{"formula": "Nb7Mo", "sg": "P4/mmm", "case": "-0.75% biaxial strain parallel to (110)", "xc": "optB86b-vdW", "N(E) within ~0.2 eV of E_F [states/eV per atom]": 1.292}
{"formula": "Mg4RhPd2Ag", "sg": "R-3m", "case": "+3% biaxial strain parallel to (0001)", "xc": "HSE", "N(E) within ~0.2 eV of E_F [states/eV per atom]": 0.379}